{"formula": "Bi1 Na2", "sg": "P-62c", "xc": "DFT-r2SCAN", "net spin moment [μB per atom]": 0.00}
{"formula": "MgTeO3·6H2O", "sg": "R3", "xc": "DD-r2SCANH with spin-orbit coupling", "bandgap difference (lowest direct − fundamental, DD-r2SCANH) [eV]": 0.04}